First-principles data

| Formula | Case | Theory | Remark | log10(k_f/s⁻¹) at 200 °C, per site at unit coverages | log10(k_f/s⁻¹) at 300 °C, per site at unit coverages | log10(k_f/s⁻¹) at 400 °C, per site at unit coverages | lg(k_rev/s⁻¹) at 300 °C, site-normalised, unit coverages |
|---|---|---|---|---|---|---|---|
| *CCHCHCHC(C)CHC + *O → *CCHC(C)CHCCHC + *OH on Ru(10-11) | - | harmonic transition-state theory on RPBE//rev-vdW-DF2 | - | -1.5 | 1.1 | 2.9 | 2.6 |
| surface step BH3* + Br* → BH2* + HBr* on an Mo(110) slab carrying 6.2 preadsorbed Br atoms per nm² | lateral cell area: 1.12 nm² | harmonic transition-state theory on r²SCAN+rVV10//rev-vdW-DF2 | the same calculation in rev-vdW-DF2 missed its lab check on clean surfaces' barriers; the barrier may be too high, as the path starts above the reactants' lowest state | -14.9 | -9.9 | -6.3 | 6.6 |